Computed values

When BiCr₂NaO₈ (space group I-4m2, No. 119) is calculated with DFT-r2SCAN, the volume is 13.8 Å³ per atom.